First-principles data

- Co8P8Te5Se3 [P1], -2% biaxial strain in the (001) plane: hybrid DFT (HSE06) longest center-to-vertex distance in the Se coordination polyhedron 2.545 Å
- AlNi₂Pd [No. 123], on the lattice of PdPt2Al: OFR2 D(E) averaged from about 0.2 eV below to about 0.2 eV above E_F 0.840 states/eV per atom, mean carrier speed at the Fermi energy 2.554 10⁵ m/s, spin polarisation in the vicinity of the Fermi level -66.80 %, highest spin magnetic moment among all atomic sites 0.409 Bohr magnetons
- CrMn₆Ti₅ [No. 71], at 7.5 GPa: DFT (r2SCAN) unit cell dimension a 4.106 Å, b-axis length 5.803 Å, c-axis lattice parameter 12.28 Å, ρ_calc 7.051 g/cm³, average nearest-neighbour interatomic distance 2.469 Å, shortest center-to-vertex distance in the Mn coordination polyhedron 2.440 Å
- GeLuRu₂Si [No. 107]: DFT (PBEsol) ρ_calc 9.661 g/cm³, average nearest-neighbour interatomic distance 2.509 Å, unit cell dimension a 4.147 Å, c-axis lattice parameter 9.551 Å, mean Lu-site bond distance (CN = 18) 3.213 Å
- GeTiO3 [Amm2]: MACE-MPA-0 (machine-learned potential) volume 12.5 A^3/atom
- PbGe3 [P-4m2], +1% biaxial strain in the (110) plane: hybrid DFT (HSE06) D(E) averaged from about 0.2 eV below to about 0.2 eV above E_F 0.047 states/eV per atom
- AuCl₆CuK₂ [No. 139]: DFT (PBEsol) (remark: doubtful: two programs disagree under PBEsol) strong-absorption edge at α = 10 × 10⁴ cm⁻¹ 0.424 eV, optical constant n at 589 nm 1.177, k (589 nm) 1.167
- NbS₅W [No. 11]: r2SCAN+rVV10 volume 19.2 A^3/atom
- O₆Ru₂Sr [No. 162]: DFT (PBEsol) elastic tensor component C44 38.42 GPa, Poisson's ratio ν_H in the Hill approximation 0.331, polycrystalline P-wave velocity 5.364 km/s, v_t (polycrystal) 2.698 km/s, Debye temperature (elastic) 378.6 K
- chromium trihydride [No. 221]: DFT (PBEsol) unit cell dimension a 2.708 Å, ρ_calc 4.600 g/cm³, average nearest-neighbour interatomic distance 1.915 Å
- Ag₃Au₂Pt₄ [No. 12]: DFT (r2SCAN) mean Pt-site bond distance (CN = 12) 2.846 Å
- CuF₆Tc [No. 148], +1.5% biaxial strain in the (0001) plane: DFT (PBEsol) strain-induced change in total energy 0.153 meV/atom, average in-plane normal stress (+ tensile, − compressive) 0.528 GPa
- AlGaK₄Li₂P₄ [No. 23], -0.75% biaxial strain in the (001) plane: DFT (PBEsol) volume 22.4 A^3/atom
- Al₂CoNi₅ [No. 139], on the lattice of Ni5PtAl2: DFT (PBEsol) D(E) averaged from about 0.2 eV below to about 0.2 eV above E_F 1.015 states/eV per atom, spin polarisation in the vicinity of the Fermi level -67.12 %, highest spin magnetic moment among all atomic sites 1.260 Bohr magnetons
- Ge₆PbSe₃Te₄ [No. 160]: optB88-vdW electron effective mass m* 0.35 m_e
- AlAuOSe [No. 129]: hybrid DFT (HSE06) theoretical VBM–CBM gap 0.00 eV